| Crystal | Symmetry | System | Theory | Electronic DOS in a window of about ±0.4 eV centered on the Fermi energy [states/eV per atom] |
|---|---|---|---|---|
| Ti4WC4N | R-3m | neutral W vacancy, 40-atom cell | DFT-PBEsol | 0.276 |
| Zr2Sn | I4/mcm | neutral B interstitial, 24-atom cell | r2SCAN+SOC | 0.555 |